Computed values

formula & space group & case & method & remark & κ_lat(300 K) at a defect concentration of 1×10¹⁷ cm⁻³ [W/mK] & lattice thermal conductivity (LTC) with 1 × 10^18 defects/cm^3 at room temperature [W/mK] & κph (T = 300 K, n_def = 1 × 10¹⁹ cm⁻³) [W/mK] & 300 K lattice thermal conductivity at a defect density of 1E20 cm-3 [W/mK] \\
\hline
3C-SiC & F-43m & Cu on Si's site, charge -1, 2 unpaired electrons, no free-carrier scattering & r²SCAN + T-matrix and Boltzmann transport & this method missed its lab check on dopants that give free carriers; the defect's scattering is probably a little low; leaves out scattering by the defect's spin or reorientation; may not be converged in the phonon mesh; rough, as its electronic state depends on the k-points; sensitive to a small gap between the defect's levels & 497 & 454 & 319 & 138 \\